Computed values

r²SCAN predicts that Ag at the Σ11 (332)[1-10] symmetric tilt grain boundary in bcc Mo (substitutional at the most open Mo site, one solute per 0.93 nm²) (remark: this method missed its lab check) has a segregation energy from a substitutional site in bulk Mo (negative if bound) of -0.81 eV.